First-principles data

RuCuAl3 (I4mm), (110) surface, 4.4 Å film
functional: r²SCAN+rVV10
WF: 4.65 eV

VWMo2Si8(010) (Cmm2), 7.8 Å film
functional: r²SCAN+rVV10+SOC
surface formation energy: 2.69 J m⁻²

SnSi4C2Ge3(100) (Imm2), 5.2 Å film
functional: GAM
DOS within ~0.2 eV of EF: 0.381 states/eV per atom

Sn5O6 (P2_1/c)
functional: HSE06
computed largest gap near EF: 2.137 eV
computed E_LUMO − E_HOMO: 2.137 eV

KAuTe2(100) (P4/mbm), 8.0 Å film
functional: SCAN+rVV10
electron affinity: 4.30 eV

Sn6GeO8 (P6_3mc), neutral O vacancy (site 1 of 4), 30-atom cell, from the pure elements
functional: HSE06
remark: doubtful: it includes the strain energy of another functional's geometry
formation enthalpy: 3.74 eV

Tl2MnGeCl6 (R-3)
functional: BEEF-vdW
remark: not the ground state
hole eff. mass (directional harmonic avg.): 0.494 m_e
highest spin moment of any atom: 4.403 μB

InBiO4 (P2/c), Ga-on-In substitution, 1 in 4
functional: M06-2X
computed E_LUMO − E_HOMO: 4.274 eV

Cu2HfAs2 (P-3m1), S substituting for As, 1 in 18
functional: MS1
DOS within ~0.4 eV of EF: 0.254 states/eV per atom

ScHf5C6(010) (C2/m), 4.9 Å film
functional: HSE12s
WF: 3.91 eV

V2Cr2GaSe8 (Imm2), neutral Cr vacancy, 26-atom cell
functional: r2SCAN
DOS within ~0.4 eV of EF: 0.255 states/eV per atom
spin polarization near EF: 78.11 %
net spin magnetization integrated over the cell: 12 μB
highest spin moment of any atom: 2.998 μB

Ni3AuInBi (P3m1), (11-20) surface, 8.8 Å film
functional: HSE06
remark: doubtful: it includes the strain energy of another functional's geometry
surface formation energy: 0.92 J m⁻²

LaScNi4 (F-43m), Ta substituting for Sc, 1 in 4
functional: r2SCAN
substitution energy E_sub: 2.12 eV

Y2TeS (P6_3/mmc)
functional: PET-MAD-S 1.6 (machine-learned potential)
average volume per atom: 25.0 Å³/atom

Fr2WOCl5 (I4mm)
functional: PET-MAD-S 1.6 (machine-learned potential)
remark: without LO-TO splitting
highest phonon wavenumber at q = 0 (without LO–TO splitting): 967 cm-1

Sc5Ti3N8 (R-3m), neutral Ti-on-Sc antisite (site 3 of 3), 32-atom cell
functional: PBEsol
DOS within ~0.4 eV of EF: 0.274 states/eV per atom

Cs2ZnF5 (P4/mmm), neutral F vacancy (5-fold site), 32-atom cell
functional: WC
DOS within ~0.4 eV of EF: 0.528 states/eV per atom

V3Te2 (I4/mmm), sheet, 1 layer
functional: MS-PBEl
WF: 3.88 eV

Au8Cu4Bi (C2/m), neutral Au vacancy (site 1 of 4), 26-atom cell, from the pure elements
functional: PBEsol
formation enthalpy: 0.72 eV

Sc4PdZnAl2 (R-3m), neutral Al vacancy, 32-atom cell
functional: HSE06
DOS within ~0.4 eV of EF: 0.461 states/eV per atom

Si2S3Se (Cm)
functional: HSE12s+SOC
computed largest gap near EF: 3.701 eV
computed E_LUMO − E_HOMO: 3.701 eV

Cr8Ru5, (10-11) slab, about 8 Å thick, with Ta for the outermost Cr
functional: HSE06
DOS within ~0.2 eV of EF: 0.755 states/eV per atom

SnSiGe2 (P-3m1), (10-10) surface, 3.6 Å film, hydrogen-capped
functional: PBEsol
electron affinity: 3.61 eV

CsMg2Zn2As3 (P-4m2), neutral As on the Mg site, 32-atom cell, from the pure elements
functional: GAM
remark: doubtful: it includes the strain energy of another functional's geometry
formation enthalpy: 1.67 eV

CoNi2 (I4_1/amd)
functional: r2SCAN
ΔHf: -0.01 eV/atom

CoCu3(11-20) (P-6m2), 3.7 Å film
functional: PBEsol
average nearest-neighbor distance ⟨dNN⟩: 2.372 Å
geometric slab thickness excluding atomic radii: 2.420 Å
shortest interatomic distance: 2.119 Å

IrCo(10-11) (R-3m), 6.8 Å film
functional: HSE12
remark: doubtful: it includes the strain energy of another functional's geometry
surface formation energy: 2.25 J m⁻²

Pt2In3 (P-3m1), Mg-on-In substitution (6-fold site), 1 in 18
functional: r²SCAN+SOC
DOS within ~0.4 eV of EF: 0.228 states/eV per atom

TaMo3Ru10Co2 (I4/mmm)
functional: SevenNet-0 (machine-learned potential)
shear modulus (VRH average): 40.45 GPa
polycrystalline Young's modulus (Hill): 115.1 GPa
highest Gamma-point phonon wavenumber of the calculated cell: 217.9 cm-1
excess enthalpy over a mechanical mixture of P4/mmm Ta2Ru5Co and P4/mmm Mo2Ru5Co: 13.86 meV/atom
Hill-averaged Poisson ratio: 0.423
polycrystalline longitudinal elastic wave velocity vl: 5.096 km s⁻¹

Ge5Si2C (Cmm2), N-on-C substitution, 1 in 4
functional: r2SCAN
DOS within ~0.4 eV of EF: 0.120 states/eV per atom

wurtzite ZnS, vanadium-on-Zn substitution, 1 in 24
functional: r2SCAN
lattice parameter a: 3.817 Å
unit cell dimension c: 6.239 Å
⟨dNN⟩ (dopant site, 4-fold coordination): 2.396 Å
relative change in mean atomic volume: 0.490 %

LaYCu2 (P4/mmm), neutral Y vacancy, 32-atom cell, from the pure elements
functional: r2SCAN
formation enthalpy: 2.05 eV